Computed values

monoclinic SbTeI in C2/m, monoclinic was studied in r2SCAN+rVV10, where its bulk modulus B equals 20 GPa.

BaIn2Sn2Sb2 in R-3m was studied in r²SCAN, where its magnetic moment per atom equals 0.00 Bohr magnetons per atom.

Within r2SCAN+rVV10, TiMn3RuP4 in Cmcm (remark: the magnetic order is undecided) is found to have a maximum on-site magnetic moment of 2.97 μB, a magnetic polarization J of 0.00 T, a magnitude of the spin polarisation of the Fermi-level density of states of 0.00 % and an energy gain of the FM state over the most stable alternative spin configuration of -56 meV per magnetic atom.

rhombohedral Mn$_{3}$Ir$_{9}$B$_{4}$ in R3m, rhombohedral was studied in r2SCAN, by a search for non-collinear orders, where its total magnetic moment allowing for noncollinear order equals 0.00 μB per formula unit.

Within r2SCAN+U, monoclinic Na$_{3}$CrF$_{5}$ in Cm, monoclinic is found to have an E$_{f}$ of -2.85 eV/atom.

Within r2SCAN+DMFT at 600 K with a fixed double counting, CrNb2O3 in P4/mmm (double counting: fixed, bands: r2scan, kelvin: 600) is found to have a share of the density of states projected onto magnetic ions at the poorer gap edge in dynamical mean-field theory (0 if there is no gap or a wide band sets it) of 0.00 %.

Within r²SCAN, In2Ga4O9 in P-3c1 is found to have an E$_{f}$ of -1.96 eV/atom.

monoclinic SrY$_{2}$ZnO$_{5}$ in P2$_{1}$/c, monoclinic was studied in r²SCAN, where its magnetic moment per atom equals 0.00 Bohr magnetons per atom.